Task: estimate the r2SCAN meta-GGA result for Sr2Rh5B2 [R-3m].
Answer: volume per atom 15.7 Å3/atom

Q: What does r2SCAN+rVV10 give for SrPtBi [Pnma]?
A: The volume per atom is 25.6 Å3/atom.

Task: estimate the r2SCAN meta-GGA result for tetragonal Sc5CS4 [I4/m, no. 87].
Answer: volume per atom 16.8 Å3/atom

Task: estimate the r2SCAN meta-GGA result for TiPt7Si2 [I4/mmm].
Answer: volume per atom 15.3 Å3/atom